First-principles data

Crystal  Space group  System  expt.  Method  Result
orthorhombic B3O4F  Fdd2, no. 43  -  -  r2SCAN meta-GGA  theoretical density 1.75 g/cm^3; decomposition energy ΔEd (compound minus competing phases) 37 meV atom⁻¹; cohesive energy (E_coh) 6.43 eV/atom
monoclinic thallium mercury scandium fluoride (Tl3Hg2Sc2F11)  C2/m, no. 12  no spin  -  r²SCAN+rVV10  theoretical density 6.55 g/cm^3; cohesive energy (E_coh) 4.30 eV/atom
antiperovskite Ca3PbO  Pm-3m, no. 221  -  -  r2SCAN meta-GGA  theoretical density 5.04 g/cm^3; cohesive energy (E_coh) 4.15 eV/atom
tetragonal Th2SnN2Br  P4/nmm, no. 129  -  -  r2SCAN meta-GGA  theoretical density 8.42 g/cm^3; decomposition energy ΔEd (compound minus competing phases) -53 meV atom⁻¹; cohesive energy (E_coh) 6.12 eV/atom; DOS(EF) 0.13 per eV per atom
tetragonal mercury oxide (HgO)  P4_122, no. 91  -  HgO (Pnma): density 11.14 g/cm³ (293 K, red form), cohesive energy 401.32 kJ/mol (enthalpy of atomisation at 298.15 K)  r²SCAN+rVV10  theoretical density 10.67 g/cm^3; decomposition energy ΔEd (compound minus competing phases) 77 meV atom⁻¹; cohesive energy (E_coh) 2.17 eV/atom
normal spinel Li2ZnCl4  -  -  -  GGA-PBE  theoretical density 2.59 g/cm^3; decomposition energy ΔEd (compound minus competing phases) 21 meV atom⁻¹; cohesive energy (E_coh) 3.00 eV/atom
tetragonal manganese vanadium tungsten oxide (MnVWO6)  P4_2nm, no. 102  -  -  r²SCAN+U  theoretical density 6.56 g/cm^3; decomposition energy ΔEd (compound minus competing phases) 53 meV atom⁻¹
cubic plutonium cobalt hydride (PuCoH8)  Fm-3m, no. 225  -  -  r2SCAN meta-GGA  theoretical density 7.92 g/cm^3; cohesive energy (E_coh) 2.72 eV/atom; DOS(EF) 0.442 per eV per atom
orthorhombic CsAs2F7  Fmm2, no. 42  -  -  r2SCAN meta-GGA  theoretical density 3.72 g/cm^3; decomposition energy ΔEd (compound minus competing phases) 19 meV atom⁻¹; cohesive energy (E_coh) 3.71 eV/atom
hexagonal NbSeCl  P6_3mc, no. 186  -  -  r²SCAN+rVV10  theoretical density 5.47 g/cm^3; decomposition energy ΔEd (compound minus competing phases) 16 meV atom⁻¹; cohesive energy (E_coh) 4.89 eV/atom
orthorhombic InSBr  Pmn2_1, no. 31  -  -  r2SCAN meta-GGA  theoretical density 4.07 g/cm^3; decomposition energy ΔEd (compound minus competing phases) 45 meV atom⁻¹; cohesive energy (E_coh) 3.07 eV/atom
tetragonal tantalum manganese iron boride (Ta4MnFeB4)  P4/mnc, no. 128  -  -  r2SCAN meta-GGA  theoretical density 13.03 g/cm^3; cohesive energy (E_coh) 7.16 eV/atom; DOS(EF) 0.326 per eV per atom
monoclinic manganese scandium fluoride (MnScF6)  C2/c, no. 15  -  -  r²SCAN+U  theoretical density 3.25 g/cm^3; decomposition energy ΔEd (compound minus competing phases) 20 meV atom⁻¹
cubic Ti3Ni intermetallic  Pm-3n, no. 223  no spin  -  r2SCAN meta-GGA  theoretical density 5.65 g/cm^3; cohesive energy (E_coh) 4.85 eV/atom; DOS(EF) 1.36 per eV per atom
rhombohedral cobalt thorium bromide (CoThBr6)  R-3, no. 148  -  -  r²SCAN+U  theoretical density 5.07 g/cm^3; decomposition energy ΔEd (compound minus competing phases) 80 meV atom⁻¹
tetragonal EuMgSiO4  I-4, no. 82  -  -  r2SCAN meta-GGA  theoretical density 4.65 g/cm^3; decomposition energy ΔEd (compound minus competing phases) 118 meV atom⁻¹; cohesive energy (E_coh) 5.89 eV/atom
orthorhombic actinium chromium sulfide (AcCrS3)  Pnma, no. 62  -  -  r2SCAN meta-GGA  theoretical density 5.89 g/cm^3; decomposition energy ΔEd (compound minus competing phases) -19 meV atom⁻¹; cohesive energy (E_coh) 4.98 eV/atom
LaYIr4  R-3m  -  -  r2SCAN meta-GGA  theoretical density 14.93 g/cm^3; decomposition energy ΔEd (compound minus competing phases) 23 meV atom⁻¹; cohesive energy (E_coh) 6.90 eV/atom; DOS(EF) 0.39 per eV per atom
KTaO3  C2/m  -  KTaO3 (cubic perovskite, Pm-3m): density 7.012 g/cm³  r2SCAN meta-GGA  theoretical density 5.64 g/cm^3; decomposition energy ΔEd (compound minus competing phases) 55 meV atom⁻¹; cohesive energy (E_coh) 6.34 eV/atom
tetragonal Na2CdGeSe4  I-4, no. 82  -  -  r²SCAN+rVV10  theoretical density 4.10 g/cm^3; decomposition energy ΔEd (compound minus competing phases) 27 meV atom⁻¹; cohesive energy (E_coh) 3.13 eV/atom
cubic thulium indium boride (Tm3InB)  Pm-3m, no. 221  -  -  r2SCAN meta-GGA  theoretical density 8.71 g/cm^3; DOS(EF) 0.912 per eV per atom
trigonal nickel manganese chloride (NiMn2Cl6)  P-31m, no. 162  -  -  GGA-PBE  theoretical density 2.72 g/cm^3; decomposition energy ΔEd (compound minus competing phases) 8 meV atom⁻¹; cohesive energy (E_coh) 3.31 eV/atom
KTlF4  P-6  -  KTlF4 (P31): density 5.65 g/cm³ (measured density)  r2SCAN meta-GGA  theoretical density 6.49 g/cm^3; decomposition energy ΔEd (compound minus competing phases) 47 meV atom⁻¹; cohesive energy (E_coh) 3.44 eV/atom
rhombohedral manganese nickel zinc antimonide (Mn3Ni6Zn4Sb7)  R3, no. 146  -  -  r2SCAN meta-GGA  theoretical density 7.64 g/cm^3; decomposition energy ΔEd (compound minus competing phases) 35 meV atom⁻¹; cohesive energy (E_coh) 3.32 eV/atom; DOS(EF) 0.36 per eV per atom
orthorhombic cesium aluminum fluoride (CsAl3F10)  Immm, no. 71  -  -  r²SCAN+rVV10  theoretical density 3.71 g/cm^3; decomposition energy ΔEd (compound minus competing phases) 16 meV atom⁻¹; cohesive energy (E_coh) 5.29 eV/atom
tetragonal sodium rhenium oxide (NaReO4)  I4_1/amd, no. 141  -  NaReO4 (I41/a): density 5.24 g/cm³  r2SCAN meta-GGA  theoretical density 4.92 g/cm^3; decomposition energy ΔEd (compound minus competing phases) 25 meV atom⁻¹; cohesive energy (E_coh) 5.29 eV/atom
orthorhombic tantalum ruthenium phosphide (TaRuP)  Pnma, no. 62  -  -  r2SCAN meta-GGA  theoretical density 12.42 g/cm^3; cohesive energy (E_coh) 6.72 eV/atom; DOS(EF) 0.20 per eV per atom
hexagonal uranium beryllium silicide (UBeSi)  P6_3/mmc, no. 194  -  -  r2SCAN meta-GGA  theoretical density 8.68 g/cm^3; cohesive energy (E_coh) 5.01 eV/atom; DOS(EF) 0.51 per eV per atom
tetragonal sodium manganese antimonide (NaMnSb)  P4/nmm, no. 129  -  density 4.39 g/cm³ (Cu2Sb type, measured density)  r²SCAN+rVV10  theoretical density 4.56 g/cm^3; decomposition energy ΔEd (compound minus competing phases) -134 meV atom⁻¹; cohesive energy (E_coh) 2.96 eV/atom
tetragonal rubidium potassium iron sulfide (RbKFe2S4)  P-4m2, no. 115  -  -  r2SCAN meta-GGA  theoretical density 3.26 g/cm^3; decomposition energy ΔEd (compound minus competing phases) 86 meV atom⁻¹; cohesive energy (E_coh) 3.81 eV/atom
tetragonal cesium barium tantalum oxide (Cs2BaTa2O7)  I4/mmm, no. 139  -  -  r2SCAN meta-GGA  theoretical density 7.33 g/cm^3; decomposition energy ΔEd (compound minus competing phases) -32 meV atom⁻¹; cohesive energy (E_coh) 6.21 eV/atom
CsPbO(CO3)  P1  -  -  r2SCAN meta-GGA  theoretical density 5.70 g/cm^3; decomposition energy ΔEd (compound minus competing phases) 57 meV atom⁻¹; cohesive energy (E_coh) 4.71 eV/atom